DFT results

| compound | space group | theory | remark | result |
|---|---|---|---|---|
| MgMnSe2 | P4/mmm | r²SCAN+SOC | not the ground state | calculated bandgap energy 0.00 eV |
| trigonal RuFeZrSr₃O₉ | P3m1 | LDA | - | magnetic moment per atom 0.26 μB per atom |